formula & space group & system & functional & result \\
\hline
MgZnO2 & P4/mmm & under biaxial strain of +0.8% in the (110) plane & PET-MAD-S 1.6 (machine-learned potential) & volume 9.6 Å^3/atom \\
Co2HfSi2 & I4/mmm & - & PBEsol & lattice parameter a 3.689 Å; cell parameter along the c axis 9.523 Å; calculated density 9.034 g/cc; ⟨d_NN⟩ 2.342 Å; average nearest-neighbor distance around Hf (CN = 16) 2.932 Å \\
GaBP2 & R3m & - & PET-OMAD-S (machine-learned potential) & K_0 109 GPa \\
B3As2Bi & P3m1 & - & PBEsol & K_0 114 GPa \\